First-principles data

Ge(SO4)2 (C2/c) by r²SCAN+rVV10 -> second-order elastic constant C46 -2.9 GPa
Y6BiSb3As2 (C2/m) by r²SCAN+rVV10 -> second-order elastic constant C44 71.2 GPa, second-order elastic constant C55 37.7 GPa, second-order elastic constant C66 34.2 GPa, second-order elastic constant C15 17.1 GPa, second-order elastic constant C25 -9.1 GPa, second-order elastic constant C35 -7.9 GPa